Computed values

Y$_{4}$NiMn$_{3}$O$_{12}$ (P$\bar{1}$, triclinic) by DFT (r2SCAN) -> ΔH$_{f}$ -2.9 eV/atom
MnCoSi$_{2}$ (P2$_{1}$, monoclinic) by DFT (r2SCAN) -> ΔH$_{f}$ -0.4 eV/atom